Computed values

Ta3RhAl2C (Fd-3m); DFT (r2SCAN); R at λ = 450 nm: 53 %; R at λ = 550 nm: 49 %; R at λ = 633 nm: 55 %; R at λ = 650 nm: 55 %
Sr6PdAg5 (Cmmm); DFT (r2SCAN); intraband plasma frequency: 5.00 eV; root-mean-square Fermi velocity: 6.15 ×10⁵ m/s; product of resistivity and mean free path: 13.1 ×10⁻¹⁶ Ω m²; plasma frequency along the direction where it is lowest: 4.92 eV; Drude plasma energy (maximum over directions): 5.12 eV; product of bulk resistivity and mean free path (ρ0λ) along the optimal axis: 12.4 ×10⁻¹⁶ Ω m²
Ba2AgMoO6 (C2/m); DFT (r2SCAN); cell volume per atom: 14.4 Å³ per atom
Rb2NaScF6 (Fm-3m); r²SCAN shifted to the HSE06 gap; refractive index in the long-wavelength limit: 1.45; electronic dielectric constant: 2.11; real part of the complex refractive index at 589 nm: 1.46; Abbe no.: 95; optical absorption edge at 1 μm⁻¹ (direct transitions only): 9.46 eV; calculated absorption onset relative to the band gap: 0.08 eV
ErCuSi (P63/mmc); DFT (r2SCAN); N(EF): 0.35 per eV per atom
η-Hf3N2 (R-3m); DFT (r2SCAN); lightness (L*): 76; CIELAB a*: 1; CIELAB b* (+ yellow, − blue): 5; C* value in CIELAB color space: 5
AuAg6Ge (Amm2); DFT (r2SCAN); N(EF): 0.27 per eV per atom
Cs2CuBr5 (I4mm); r²SCAN+rVV10; valence-band separation Ev1 − Ev2: 0.18 eV
Ti3NiS6 (R-3); DFT (r2SCAN); site-resolved magnetic moment (Ni): 0.94 μB; site-resolved magnetic moment (S): 0.05 μB
InYLi2 (Fm-3m); DFT (r2SCAN); Bader volume averaged over Li sites: 3.7 Å^3; Bader volume averaged over Y sites: 21.3 Å^3; Bader volume averaged over In sites: 51.4 Å^3
Al10Si2O19 (Pm); DFT (r2SCAN); K0: 117 GPa [lab value: Al5SiO9.5 (alloy, mullite, Pbam): bulk modulus 169.4 GPa (single crystal, 298 K, derived from single-crystal elastic constants, Brillouin spectroscopy)]
Na2Cu2B12O21 (C2/c); DFT (r2SCAN); formation energy from the elements: -2.38 eV/atom